Task: estimate the r2SCAN+rVV10 result for RhVSe₄ (Cm).
Answer: (ρλ)_max (worst transport axis) 210 ×10⁻¹⁶ Ω m²